[SOGGA] LaCoNiAs2 [P4/nmm]: formation enthalpy = -0.9 eV per atom
[vdW-DF2] S1 Sc3 Zn1 [Cmcm] (remark: doubtful: it includes the strain energy of another functional's geometry): formation enthalpy = -0.9 eV per atom
[r2SCAN meta-GGA] Ga4 La2 Sc1 Zr1 [P4/mmm]: formation enthalpy = -0.6 eV per atom
[RPA@r²SCAN] H1 S1 Sc1 [P-6m2] (remark: doubtful: it includes the strain energy of another functional's geometry): formation enthalpy = -1.6 eV per atom
[DFT-LDA] Hf3 S1 Se9 Zr2 [P3m1] (remark: doubtful: it includes the strain energy of another functional's geometry): formation enthalpy = -1.4 eV per atom
[MACE-MPA-0 (machine-learned potential)] Al1 Ga3 In2 Se6 [P-1], P-1 configuration, 20% heteroatomic pairs (remark: doubtful: it includes the strain energy of another functional's geometry): formation enthalpy = -0.5 eV per atom
[PET-OMat-S (machine-learned potential)] Ir3 Zn4 [R-3m]: formation enthalpy = 0.0 eV per atom
[SCAN+rVV10] MgPo [F-43m]: formation enthalpy = -0.6 eV per atom
[HSE06 hybrid DFT] Ba3CaHf2S8 [P-3m1]: formation enthalpy = -1.9 eV per atom
[GGA-PBEsol] As2 Pt1 Rb4 [R-3m]: formation enthalpy = -0.3 eV per atom
[vdW-DF2] C8 Si5 V3 [P3m1] (remark: doubtful: it includes the strain energy of another functional's geometry): formation enthalpy = -0.1 eV per atom
[r2SCAN meta-GGA] C3 Mo1 Ta3 W2 [P3m1]: formation enthalpy = -0.4 eV per atom
[GGA-PBEsol] iron(III) selenide [R-3], in the ferromagnetic phase: formation enthalpy = -0.3 eV per atom
[r2SCAN meta-GGA] Au1 Pd1 Ti8 Zn2 [I4/mmm]: formation enthalpy = -0.3 eV per atom
[rSCAN] Pt1 Si4 Ti3 [Pm] (remark: doubtful: it includes the strain energy of another functional's geometry): formation enthalpy = -0.6 eV per atom
[r2SCAN meta-GGA] GaGeBi2 [Fm-3m]: formation enthalpy = 0.4 eV per atom
[r2SCAN meta-GGA] magnesium germanium arsenide [P-4m2]: formation enthalpy = -0.3 eV per atom
[r2SCAN meta-GGA] Cd4 Mg6 S3 Se6 Te1 [Pm] (remark: doubtful: it includes the strain energy of another functional's geometry): formation enthalpy = -1.2 eV per atom
[PET-OMat-S (machine-learned potential)] Co1 Mn2 Pt1 [P4/mmm]: formation enthalpy = -0.2 eV per atom
[GGA-PBEsol] In3GaAs2Sb2 [Pm]: formation enthalpy = -0.1 eV per atom
[BEEF-vdW] Ca1 In7 Mg1 Sr1 [P-4m2] (remark: doubtful: it includes the strain energy of another functional's geometry): formation enthalpy = -0.2 eV per atom
[optB88-vdW] Ca3 O12 Sr1 [C2] (remark: doubtful: it includes the strain energy of another functional's geometry): formation enthalpy = -1.9 eV per atom
[DFT-LDA] Na1 O12 Pb4 Ta3 [Im-3m] (remark: doubtful: it includes the strain energy of another functional's geometry): formation enthalpy = -2.4 eV per atom
[r2SCAN meta-GGA] Pt5 Sb1 Sn1 [P4/mmm]: formation enthalpy = -0.3 eV per atom
[PET-MAD-S 1.6 (machine-learned potential)] Al6 Ti1 W2 [C222]: formation enthalpy = -0.1 eV per atom
[SevenNet-0 (machine-learned potential)] Ag1 Al1 Ba2 O4 [P4/mmm]: formation enthalpy = -2.3 eV per atom
[BEEF-vdW] Al3 Fe9 O2 [P-3m1] (remark: doubtful: it includes the strain energy of another functional's geometry): formation enthalpy = -0.2 eV per atom
[revTPSS] S1 Se1 Te2 W2 [P3m1] (remark: doubtful: it includes the strain energy of another functional's geometry): formation enthalpy = -0.3 eV per atom
[SCAN] Al4 As4 B3 P3 [R3m] (remark: doubtful: it includes the strain energy of another functional's geometry): formation enthalpy = -0.2 eV per atom
[SCAN] TaBAsO [P4/nmm] (remark: doubtful: it includes the strain energy of another functional's geometry): formation enthalpy = -0.2 eV per atom
[GGA-PBEsol] Bi2 P1 Ti6 [P-62m]: formation enthalpy = -0.6 eV per atom
[vdW-DF2] Hf3 Sb4 [I4/mmm] (remark: doubtful: it includes the strain energy of another functional's geometry): formation enthalpy = 0.0 eV per atom